Computed values

HSE06 gives β-Sn [I41/amd] (-2.4% uniaxial strain along [100]) a lowest optical-branch frequency at the BZ center (negative for an imaginary mode) of 48.02 cm^-1.